| compound | case | functional | remark | ΔH of reaction at 298 K [kJ/mol] |
|---|---|---|---|---|
| gas-phase protolysis Ir(acac)(CO)2 + HN(CH3)2 → Ir(N(CH3)2)(CO)2 + Hacac | Hacac: acetylacetone (enol), acac: acetylacetonate | PBE0-D3(BJ)//ωB97X-D3(BJ) | the same calculation in ωB97M-V missed its lab check on transition metals' reaction enthalpies | 112.6 |